Computed values

A Ga atom (with a share of the trapped electrons; neighbours O at 1.86, 1.89 and 1.97 Å; nearest metal Ga at 2.58 Å; 1.31 Å from the defect) at an O vacancy (charge 0; the missing O was bonded to 2 Ga and 1 Zn; nearest metals Ga at 1.3 Å, Ga at 1.3 Å, Zn at 3.0 Å, Zn at 3.0 Å and Zn at 3.5 Å) in amorphous In-Ga-Zn oxide (In:Ga:Zn = 1:3:6) was studied in LAK ΔSCF on r2SCAN geometries (remark: not checked against measurements; a learned potential made the glass; includes a lasting rearrangement of the glass), where its ΔE_B(Ga 2p) with respect to the pristine-film Ga average equals -0.49 eV.
Within r2SCAN meta-GGA, an O atom (bonded to 2 In and 2 Ga; 3.03 Å from the defect) at an O vacancy (charge +2; the missing O was bonded to 1 In and 2 Ga; nearest metals Ga at 2.1 Å, In at 2.4 Å, Ga at 2.6 Å, In at 3.3 Å and In at 3.3 Å) in amorphous In-Ga-O with In:Ga = 2:1 (remark: not checked against measurements; a learned potential made the glass; without the cell's charged background, about 0.2 eV higher per unit of positive charge; with the core hole its sign may differ) is found to have an initial-state O 1s core-level shift (CLS) from the mean O binding energy in the defect-free film of 0.06 eV and a change in the atom's initial-state O 1s binding energy on introducing the defect of -0.11 eV.
gaseous NbI2 (name: niobium diiodide) was studied in binary-encounter-Bethe (BEB) theory on Hartree-Fock orbitals with an ωB97M-V threshold (remark: not checked against measurements; Hartree-Fock's electronic state may differ from DFT's), where its total cross section for ionization by electron impact at 70 eV equals 15.1 Å², its total cross section for ionization by electron impact at 100 eV equals 13.9 Å², its total cross section for ionization by electron impact at 200 eV equals 10.2 Å², its total cross section for ionization by electron impact at 500 eV equals 5.67 Å² and its total cross section for ionization by electron impact at 1000 eV equals 3.36 Å².
Within transition-state theory on r2SCAN+rVV10, the reaction O-H* + O-SiHCl2* → (O)2SiHCl* + HCl (later ligand exchange; following O-H* + SiHCl3 → O-SiHCl2* + HCl; the grafted Si is bonded to one O of the surface) on hydroxylated α-Al2O3(0001) with 15.3 bridging OH/nm² (1.37 nm² cell) (remark: this method missed its lab check on barriers; the products lie above the transition state) is found to have a log10 k (k in s⁻¹) at 100 °C of 6.4, a log10 k (k in s⁻¹) at 200 °C of 7.6, a log10 k (k in s⁻¹) at 300 °C of 8.4 and a log10 k (k in s⁻¹) at 400 °C of 9.0.
Within PBE0-D3(BJ), the gas-phase reaction Hf(OMe)3(SH) → Hf(OMe)3 + SH (remark: not checked against measurements) is found to have a bond dissociation enthalpy, ΔH_298 of 392.3 kJ/mol and a reaction entropy at 298 K and 1 bar of 175 J/(mol K).
wurtzite-type GaN with gadolinium substituted on 8.33% of the cation sites ((0001) film at -2% biaxial strain, one quasi-random Ga44Gd4N48 cell, single domain) was studied in DFT-LDA (remark: not checked against measurements), where its piezoelectric stress constant e33 equals 0.73 C m⁻², its piezoelectric stress constant e31 equals -0.66 C m⁻², its piezoelectric stress constant e15 equals -0.45 C m⁻² and its thin-film piezoelectric stress constant e31,f (clamped) equals -0.90 C m⁻².
aqueous-phase Ge–O bond scission via O-attack of NH2OH on the GeO2 model cluster Ge(OH)3-OGe(OH)3 (3 further explicit waters, etchant at 1 mol/L, associative path) was studied in r2SCAN-D4/SMD//B3LYP-D4 (remark: this method missed its lab check), where its Gibbs free energy of the product complex relative to the separated reactants at 25 °C equals 5.3 kJ/mol.
Within ωB97X-D3(BJ), the InCl3 + HCOOH → In(HCOO)Cl2 + HCl protolysis transition state in the gas phase (singlet path) is found to have an imaginary frequency magnitude of 124 cm⁻¹ and a Σq_Hirshfeld (atoms of reactant 1) of 0.13 e.
Al(Me-amd)(CH3)2 adsorbed on Co(0001) (Me-amd: N,N'-dimethylacetamidinate) was studied in rev-vdW-DF2, where its zero-point energy change on adsorption (ΔZPE) equals 0.04 eV, its sum of net atomic Bader charges over the adsorbate equals 0.06 e, its ΔWF on adsorption, 0.85 nm² per adsorbate equals -1.34 eV and its top harmonic vibrational frequency of the adsorbed species equals 3080 cm⁻¹.
Within LAK on r2SCAN geometries, an O atom (bonded to 1 In and 3 Zn; 2.80 Å from the defect) at interstitial H (charge +1; as a hydroxyl; nearest metals Ga at 2.5 Å, Zn at 2.5 Å, Zn at 2.5 Å, Zn at 2.6 Å and Ga at 3.0 Å) in amorphous form of InGaZnO4 (remark: such values missed their lab check; a learned potential made the glass) is found to have a NQCC C_Q for ¹⁷O of 3.24 MHz.
Within RPBE//r2SCAN+rVV10, an inhibitor layer of butanethiol (bound by BuSH → C4H9S* + H*) on unpassivated (010)-oriented NiSi (Pnma axes, with b the smallest lattice constant) (1.13 nm² cell) (remark: r2SCAN+rVV10 missed its lab check on layers' densities and losses; the slab has a lower form) is found to have a number of molecules per unit area at saturation (until sites run out or further molecules gain over 1.6 eV less than the first) of 4.4 molecules per nm².
Within DD-RSH-CAM, substitutional H on the Se site (H_Se) in antimonselite (Sb2Se3) (on the 4c site with 3 Sb neighbours at a mean 2.87 Å) (remark: this method missed its lab check) is found to have a highest stable charge state of 1 e and a lowest stable charge state q of -1 e.
Within r2SCAN+rVV10, one CO molecule in methyl-terminated OSG (SiCOH) with Me/Si = 1.0 (Si22C22O33H66 cell) (remark: not checked against measurements; the glass is a bond-switching model; may be too low, as a cell with no path isn't counted; in some cells a lower path may be missing, or the top is approximate, as no saddle converged, or what the saddle joins is unconfirmed) is found to have a median percolation barrier for permeation through 4 glass cells, each measured from the free gas of 0.14 eV, a ZPE-corrected permeation barrier (highest point on the lowest-barrier path through the glass, relative to the free gas, median of 4 cells) of 0.17 eV, a median percolation barrier for diffusion through 4 glass cells, each measured from its deepest site of 0.39 eV and a ZPE-corrected diffusion barrier (highest point on the lowest-barrier path through the glass, relative to the most stable site, median of 4 cells) of 0.40 eV.
the aqueous cleavage of the Ge-O bond of Ge(OH)3-OH by F⁻ (3 further explicit waters, etchant at 1 mol/L, associative path) was studied in LC-ωPBE-D3(BJ)/SMD//B3LYP-D4 (remark: this method missed its lab check; in ωB97M-V/SMD it lies below a neighboring minimum, so is no barrier from that side), where its relative Gibbs energy of TS2 (2 H transfers, 25 °C, separated reactants = 0) equals 72.3 kJ/mol.
Within r2SCAN meta-GGA, RuSi (space group Pm-3m) (in tension along [111], other stresses relaxed) is found to have a d(Ru–Si) of the most stretched bond at tensile strain ε = 0% of 2.523 Å, a d(Ru–Si) of the most stretched bond at tensile strain ε = 1% of 2.548 Å, a d(Ru–Si) of the most stretched bond at tensile strain ε = 2.5% of 2.586 Å, a d(Ru–Si) of the most stretched bond at tensile strain ε = 5% of 2.649 Å and a d(Ru–Si) of the most stretched bond at tensile strain ε = 7.5% of 2.712 Å.
Within r2SCAN-D4//ωB97X-D3(BJ), the gas-phase ligand exchange Mo(CH2CHCH2)Cp(CO)2 + AlH3 → MoH(CH2CHCH2)(CO)2 + AlH2Cp (remark: not checked against measurements) is found to have a TS enthalpy at 298 K relative to separated reactants (singlet pathway, step 1 of 2) of 41.5 kJ/mol.
Within PBEsol ΔSCF on r2SCAN geometries, interstitial Ru in 4H-SiC (space group P63mc) (4H polytype, charge +2, atom: C with 4 Si at 1.90 to 2.00 Å and 1 Ru at 2.22 Å, 2.2 Å from the defect) (remark: such values missed their lab check) is found to have a carbon 1s core-electron binding energy minus its value at the same site in the defect-free lattice of 1.49 eV and a C 1s XPS chemical shift vs. the mean of all carbon sites in the defect-free crystal of 1.51 eV.
Within r2SCAN+rVV10, the hydroxylated (-111) surface of monoclinic HfO2 (2.3 μ1-OH and 2.3 bridging OH per nm²) with 0.8 HF per nm² adsorbed (1.31 nm² cell) (remark: from a provisional projection) is found to have a ⟨ICOHP⟩ of intact Hf–O back bonds, before modification, surface Hf sites taking up 1 added F of -4.87 eV and an avg. ICOHP (Hf–O back bonds, intact), after modification, surface Hf bound to 1 added F of -4.08 eV.
A Ga atom (with a share of the trapped electrons; neighbours O at 1.82, 1.96 and 1.97 Å; nearest metal Ga at 2.42 Å; 1.64 Å from the defect) at an O vacancy (charge 0; the missing O was bonded to 2 Ga and 2 Zn; nearest metals Ga at 1.6 Å, Ga at 1.7 Å, Zn at 2.6 Å, Zn at 2.8 Å and Zn at 3.3 Å) in amorphous Ga-Zn oxide (Ga:Zn = 1:2) was studied in LAK on r2SCAN geometries (remark: such values missed their lab check; a learned potential made the glass; includes a lasting rearrangement of the glass; the sign means little, as η is near 1), where its ⁷¹Ga NMR quadrupolar coupling parameter C_Q equals -20.3 MHz and its η_Q equals 0.97.
The reaction N-H* + BCl3 → N-BCl2* + HCl on amorphous Si3N4 with surface densities of 4.3 NH2 and 4.3 NH per nm² (1.16 nm² cell) was studied in ωB97M-V//r2SCAN+rVV10 (remark: not checked against measurements; its edge-sharing tetrahedra may be unusually reactive; one patch of a glass that a learned potential made; the slab has a lower form), where its net reaction energy with reactants and products at infinite separation equals -0.68 eV.
Within r2SCAN meta-GGA, H interstitial in an amorphous Ga-Zn mixed oxide (Ga:Zn = 5:1 by moles of metal) (174-atom sample no. 3, Fermi level at the conduction band minimum, against ½H2) (remark: a learned potential made the glass; not checked against measurements; includes a lasting rearrangement of the glass) is found to have a minimum formation energy across sites in the -1 charge state (O–H configuration with two electrons trapped nearby) of 0.43 eV.
H interstitial in amorphous In-Ga-Zn-O (In:Ga:Zn = 1:3:2) (mean over sites, Fermi level at the conduction band minimum, against ½H2) was studied in DD-PBE0 (remark: a learned potential made the glass; not checked against measurements), where its E_f (q = +1) equals 0.15 eV and its E_f (q = -1, hydride only at q = -1) equals 0.41 eV.
Within ωB97X-D3(BJ), gaseous TiH2Cl2 (name: dichlorodihydridotitanium) is found to have a net atomic charge of titanium in the Hirshfeld scheme of 0.47 e, a Hirshfeld charge per H atom of -0.11 e and a Hirshfeld charge per Cl atom of -0.13 e.
Within ωB97M-V//ωB97X-D3(BJ), the W(CO)4⁺ + PH3 + 2e⁻ channel in electron ionization of gas-phase W(CO)4(PH3) (remark: not checked against measurements; far from the other functionals) is found to have a reaction threshold energy from thermochemistry at 0 K of 9.40 eV.